Simulation summary

At the PBEsol (partly with r2SCAN force constants) + T-matrix and Boltzmann transport level, Co_Si in 3C-SiC (space group F4̄3m, cubic) (1 × 10²⁰ cm⁻³ neutral defects, each with 1 unpaired spin) (remark: the same calculation in r2SCAN missed its lab check; leaves out scattering by the defect's spin or reorientation; rough, as its spin state depends on the k-points; rough, as an atom is too loosely held to be harmonic) shows a lattice thermal conductivity (T = 300 K, boundary mean free path Λ_b = 20 nm) of 27.2 W/m·K, a lattice thermal conductivity (T = 300 K, boundary mean free path Λ_b = 100 nm) of 53.5 W/m·K and a lattice thermal conductivity (T = 300 K, boundary mean free path Λ_b = 1000 nm) of 73.4 W/m·K.
According to PBEsol (partly with r2SCAN force constants) + T-matrix and Boltzmann transport, N_O in α-Ga₂O₃ (space group R3̄c, rhombohedral) (charge state +5, off-site N (interstitial–vacancy-like), free-carrier scattering neglected, directionally averaged) (remark: the same calculation in r2SCAN missed its lab check on dopants that give free carriers; the defect's scattering is probably a little low) has a lattice contribution to the thermal conductivity at 300 K with 1 × 10¹⁷ defects per cm³ of 15.2 W/m·K, a k_L (300 K, defect conc. 1e18 cm⁻³) of 15.1 W/m·K, a k_L (300 K, defect conc. 1e19 cm⁻³) of 14.1 W/m·K, a κ_ph (T = 300 K, N_def = 1 × 10²⁰ cm⁻³) of 9.71 W/m·K and a κ_ph (T = 300 K, n_def = 1 × 10²¹ cm⁻³) of 4.49 W/m·K.
According to PBEsol (partly with r2SCAN force constants) + T-matrix and Boltzmann transport, Au_Hf in monoclinic HfO₂ (charge state -3, off-site Au (interstitial–vacancy-like), free-carrier scattering neglected, directionally averaged) (remark: the same calculation in r2SCAN missed its lab check on dopants that give free carriers; the defect's scattering is probably a little low; the host's anharmonic force constants fit less well than usual) has a lattice contribution to the thermal conductivity at 300 K with 1 × 10¹⁷ defects per cm³ of 13.1 W/m·K, a k_L (300 K, defect conc. 1e18 cm⁻³) of 13.0 W/m·K, a k_L (300 K, defect conc. 1e19 cm⁻³) of 12.0 W/m·K, a κ_ph (T = 300 K, N_def = 1 × 10²⁰ cm⁻³) of 7.95 W/m·K and a κ_ph (T = 300 K, n_def = 1 × 10²¹ cm⁻³) of 3.49 W/m·K.
At the HSE06 (partly with r2SCAN force constants) + T-matrix and Boltzmann transport level, La on In's site in bixbyite In2O3 (space group Ia-3) (C2-symmetric In site, charge +2, no free-carrier scattering) (remark: the same calculation in r2SCAN missed its lab check on dopants that give free carriers; the defect's scattering is probably a little low) shows a lattice contribution to the thermal conductivity at 300 K with 1 × 10¹⁷ defects per cm³ of 12.7 W/m·K, a k_L (300 K, defect conc. 1e18 cm⁻³) of 12.7 W/m·K, a k_L (300 K, defect conc. 1e19 cm⁻³) of 11.9 W/m·K and a κ_ph (T = 300 K, N_def = 1 × 10²⁰ cm⁻³) of 8.47 W/m·K.